crystal; case; method; mean length of the Cu–I bonds [Å]; mean Cu–O(water) bond distance [Å]; H-bond count with outer waters (solute as donor); H-bond count with outer waters (solute as acceptor)
aqueous [CuI2(H2O)2]⁻; tetrahedral, singlet; B3LYP-D4/C-PCM with 12 explicit outer waters; 2.649; 2.220; 4; 7